r2SCAN gives Fe5Si3 [I4/mcm] a ρλ product along the least favorable axis of 49.9 ×10⁻¹⁶ Ω m².

r2SCAN gives Mg2IrAu [P4/mmm] a ρλ product along the least favorable axis of 35.1 ×10⁻¹⁶ Ω m².